Task: estimate the DFT-PBEsol result for Rb₂InScS₄ (No. 164).
Answer: electron effective mass m* 0.88 m0

Q: What does DFT-PBEsol give for CuIn5S4Se4 (P-42m)?
A: The bulk modulus K is 32 GPa.

Q: What does HSE12 give for In2Ga2AlAs5 (R3m)?
A: The computed direct band gap is 0.988 eV.

Q: What does PET-OMAD-S (machine-learned potential) give for InGaAsBi (No. 156)?
A: The lowest zone-center optical phonon frequency (negative if imaginary) is 31.72 cm⁻¹.

Task: estimate the PET-OMat-S (machine-learned potential) result for V6IrGa (Pm-3).
Answer: bulk modulus K 195 GPa

Task: estimate the BEEF-vdW result for Ti4Cu3Hg (I4/mmm).
Answer: mean atomic volume 16 Å³ per atom

Q: What does DFT-r2SCAN give for AlLaCu (P4/nmm)?
A: The electronic DOS in a window of about ±0.2 eV centered on the Fermi energy is 0.580 states/eV per atom, the Drude plasma energy ħω_p averaged over directions is 3.914 eV, the bare in-plane plasma frequency ω_p,ab is 4.378 eV, the free-carrier plasma energy in the c direction is 2.765 eV, the mean ρ_0 × λ over crystal directions is 15.78 10⁻¹⁶ Ω m² and the ab-plane ρ × λ is 12.74 10⁻¹⁶ Ω m².

Q: What does DFT-HSE06 give for gallium mononitride (No. 136) (remark: doubtful: it includes the strain energy of another functional's geometry)?
A: The E − E_WZ is 52.02 meV per atom.

Task: estimate the DFT-HSE06 result for MgCuAl₄ (No. 12).
Answer: ΔE_f 0.0 eV/atom

Q: What does DFT-HSE06 give for Sn₄Ge₂Si₃C₃ (No. 8)?
A: The computed band gap is 0.0 eV.

Task: estimate the MACE-MPA-0 (machine-learned potential) result for Ni₂AuGa (No. 225).
Answer: ΔE_f -0.2 eV/atom

Task: estimate the MS0 result for TaNb₂Mo₅ (No. 139) (-1.5% biaxial strain in the (001) plane).
Answer: mean atomic volume 16 Å³ per atom